Calculated properties

CrBa₂O₃F (P4/nmm, No. 129) / WC / max. atomic spin moment ms: 2.714 μ_B